First-principles data

compound  symmetry  case  functional  remark  relative formation energy of C (most stable site = 0) under extreme Pt-rich conditions, at which a native defect forms at no energy cost [eV]
PtAl2  Fm-3m  C_Pt center  RPBE  not checked against measurements; a lower pair with a displaced host atom isn't counted  0.10